When Sr3CoC3P2N (space group Pm) is calculated with LDA (remark: doubtful: it includes the strain energy of another functional's geometry), the energy of mixing ΔE_mix (reference states: Sr3CoC3N3 and Sr3CoC3P3, both in space group P63/m) is 12.44 meV per atom.
When CoSr3C3PN2 (space group Pm) is calculated with HSE06 (remark: doubtful: the cell and its end members may not have kept one structure), the energy of mixing ΔE_mix (reference states: Sr3CoC3N3 and Sr3CoC3P3, both in space group P63/m) is 11.01 meV per atom.